LDA run on Ga2Al4P3As3 (No. 6), neutral V(Al) (site 2 of 4), 24-atom cell, from the pure elements finished: ΔE_f = 4.0 eV
BEEF-vdW run on LaIr2CoAl4 (No. 166), neutral V(Al) (13-fold site), 32-atom cell, from the pure elements finished: ΔE_f = 3.4 eV
OFR2 run on Sn4Ge11Si (No. 156), neutral V(Sn) (site 2 of 4), 48-atom cell, from the pure elements (remark: doubtful: it includes the strain energy of another functional's geometry) finished: ΔE_f = 0.0 eV
LDA run on NbW3S7Se (No. 156), neutral S(i), 36-atom cell, from the pure elements (remark: doubtful: it includes the strain energy of another functional's geometry) finished: ΔE_f = 1.2 eV